Computed values

Within harmonic transition-state theory on r²SCAN+rVV10//rev-vdW-DF2, N2H4* → NH2NH* + H* on ethylbenzene-precovered Ru(10-15) (1.8 molecules/nm²) (1.69 nm² cell, PhEt: ethylbenzene) (remark: the same calculation in rev-vdW-DF2 missed its lab check on clean surfaces' barriers; any barrier to entering the layer is left out) is found to have a log10 of the reaction probability per collision from the gas (300 °C, if the layer doesn't block it) of 0.0.
Within harmonic transition-state theory on rev-vdW-DF2, the cleavage reaction Si2H6(a) → 2 SiH3(a) on the N(CH3)2-covered Mo(321) facet (3.6 N(CH3)2 per square nanometre) (cell cross-section 1.11 nm^2) (remark: this method missed its lab check on clean surfaces' barriers; the layer rearranges into a higher form than its reference, and a lower one may exist; getting through the layer probably has a higher barrier; only an estimate, as no saddle converged) is found to have a log10 of the reaction probability per collision from the gas (300 °C, if the layer doesn't block it) of -1.3.
the reaction N2H4* → NH2NH* + H* on Ir(211) precovered with 12.8 F per nm² (1.09 nm² cell) was studied in harmonic transition-state theory on optB88-vdW//rev-vdW-DF2 (remark: the same calculation in rev-vdW-DF2 missed its lab check on clean surfaces' barriers; any barrier to entering the layer is left out), where its log10 of the reaction probability per collision from the gas (300 °C, if the layer doesn't block it) equals 0.0.